First-principles data

With PBEsol ΔSCF on HSE06 geometries, we obtain for an N atom (bonded to 3 Si at 1.71 to 1.75 Å; 2.8 Å from the defect's centre; 6.4 Å into the amorphous Si3N4 from the other interface) at an N vacancy (charge +1; 6.2 Å into the amorphous Si3N4 from the interface) in a stack of SiO2 on Si3N4 (remark: atoms' shifts narrowly missed their lab check; one small model of the interface) a N 1s binding energy shift with respect to the same atom without the defect of 0.30 eV, an initial-state N 1s binding energy shift relative to the same atom in the defect-free structure of 0.44 eV and a final-state (screening) contribution to the N 1s binding energy shift relative to the same atom in the defect-free structure of -0.14 eV.
With HSE06 ΔSCF on r²SCAN+rVV10 geometries, we obtain for an N atom (in C10H26MoN3O; bonded to 2 C and Mo) of the adsorbed product of the step O-Mo(NtBu)2(NMe2)* + H2O → O-Mo(NtBu)(NHtBu)(NMe2)(OH)* (earlier: Mo(NtBu)2(NMe2)2 binds at O-H and loses NMe2 as HNMe2) on α-cristobalite SiO2(101) slab with single (Q3) silanols at a coverage of 4.9 nm⁻² (coverage 0.61 per nm²) (remark: not checked against measurements; the product may have lower forms) a N 1s CLS vs. N bonded to 2 C and Mo in gaseous Mo(N-t-Bu)2(NMe2)2 of 1.16 eV.
Calculations on an N atom (in C2H6N; bonded to 2 C, and to 2 Rh of the surface) of the adsorbed product of the step SiMe3(NMe2) → SiMe3* + NMe2* on adsorbate-free Rh(111) (coverage 1.01 per nm²) with RPBE ΔSCF on r²SCAN+rVV10 geometries (remark: not checked against measurements; the product may have lower forms) yield a core-level N 1s binding-energy shift (relative to N bonded to 2 C and Si in gaseous SiMe3(NMe2), after adding the adsorbate-free surface's work function) of -0.27 eV.
Calculations on Hf on Al's site next to interstitial N in wurtzite AlN in P63mc (charge -2, atom: N with 5 Al at 1.94 to 2.05 Å, 1 Hf at 2.12 Å and 3 N at 2.28 to 2.31 Å, part of the defect) with HSE06 ΔSCF on r²SCAN geometries (remark: such values missed their lab check) yield a N 1s binding energy shift with respect to the pristine bulk of -3.11 eV.